Computed values

orthorhombic CrFePtAu (Pmm2, #25) | LDA | density of states within about 0.4 eV of the Fermi level 0.907 states/eV per atom | largest spin moment on one atom 2.700 μB
HfTaNbZrO8 (Cmm2), on the lattice of HfTaNbTiO8 | PBE (remark: doubtful) | density of states within about 0.4 eV of the Fermi level 0.492 states/eV per atom
CPb3 (Pm) | PBEsol | density of states within about 0.4 eV of the Fermi level 0.396 states/eV per atom
MoReS4 (P-3m1), at 1 GPa | PBE+D3(BJ) | density of states within about 0.4 eV of the Fermi level 0.445 states/eV per atom
orthorhombic NbW₃O₈ (C222, #21) | r2SCAN | density of states within about 0.4 eV of the Fermi level 0.254 states/eV per atom
orthorhombic La₂Ru₆InSi₃ (Pmm2, #25), uniaxially strained by -1.5% along [001] | PBE | density of states within about 0.4 eV of the Fermi level 0.813 states/eV per atom
rhombohedral Co₃Zn₂ (R-3m, #166), ferromagnetic | PBEsol | density of states within about 0.4 eV of the Fermi level 0.949 states/eV per atom | spin polarisation near the Fermi level -54.85 % | largest spin moment on one atom 1.541 μB
orthorhombic Co₃Pd (Imm2, #44), non-spin-polarized | PBE (remark: doubtful) | density of states within about 0.4 eV of the Fermi level 2.674 states/eV per atom | energy relative to the ferromagnetic start 357.1 meV per Co atom
trigonal Nb₂W₂Se₅Te₃ (P3m1, #156), (0001) biaxial strain, ε = +0.5% | PBEsol | density of states within about 0.4 eV of the Fermi level 0.416 states/eV per atom
trigonal Au₄Ga₄S₃Se₅ (P3m1, #156) | LDA | density of states within about 0.4 eV of the Fermi level 0.445 states/eV per atom
cubic RbTe₂O₆ (Fd-3m, #227) | PBE | density of states within about 0.4 eV of the Fermi level 0.074 states/eV per atom
orthorhombic Nb₂WVO₈ (Cmm2, #35), (001) biaxial strain, ε = -1.5% | PBEsol | density of states within about 0.4 eV of the Fermi level 0.400 states/eV per atom | spin polarisation near the Fermi level 15.30 % | largest spin moment on one atom 1.231 μB | energy relative to the unstrained cell 7.057 meV/atom | mean in-plane stress, positive in tension -6.404 GPa
Sn2WMoS8 (Pmm2), -3% uniaxial strain along [100] | LDA | density of states within about 0.4 eV of the Fermi level 0.369 states/eV per atom
TaPt4S10 (C2/m), -3% biaxial strain in the (100) plane | GFN1-xTB (tight binding) | density of states within about 0.4 eV of the Fermi level 0.273 states/eV per atom
tetragonal La₃Ti₂RuO₉ (P4/mmm, #123), at a pressure of 16 GPa | PBEsol | density of states within about 0.4 eV of the Fermi level 0.330 states/eV per atom
trigonal Ta₃Mo₂CrN₆ (P3m1, #156) | LAK | density of states within about 0.4 eV of the Fermi level 0.420 states/eV per atom
orthorhombic NbW₂MoSe₈ (Pmm2, #25), +3% uniaxial deformation along [001], cell otherwise fixed | LDA (remark: doubtful) | density of states within about 0.4 eV of the Fermi level 0.262 states/eV per atom
Hf4Ti2CN5 (P-3m1) | TPSS | density of states within about 0.4 eV of the Fermi level 0.286 states/eV per atom
monoclinic Zr₃TaTe₈ (P2/m, #10) | PBE (remark: doubtful: the average over energy may be far from the value at the Fermi level itself, and can even change the other way) | density of states within about 0.4 eV of the Fermi level 0.423 states/eV per atom
WTiV2O8 (C2/m), +4.5% uniaxial strain along [100] | LAK | density of states within about 0.4 eV of the Fermi level 0.345 states/eV per atom | spin polarisation near the Fermi level 89.57 % | largest spin moment on one atom 1.633 μB
ScBP2 (P3m1), on the lattice of AlBP2 | PBE+D3(BJ) | density of states within about 0.4 eV of the Fermi level 0.420 states/eV per atom
Ni3C (Pnma), +3.6% uniaxial strain along [001] | PBEsol | density of states within about 0.4 eV of the Fermi level 0.705 states/eV per atom | energy relative to the unstrained cell 8.021 meV/atom | uniaxial stress, positive in tension 8.035 GPa
W2Ni3Si (P63/mmc) | PBE | density of states within about 0.4 eV of the Fermi level 0.939 states/eV per atom
MnFeNi2P2 (Pmn21), +2% uniaxial strain along [100] | r2SCAN | density of states within about 0.4 eV of the Fermi level 0.640 states/eV per atom | spin polarisation near the Fermi level -20.43 % | largest spin moment on one atom 2.964 μB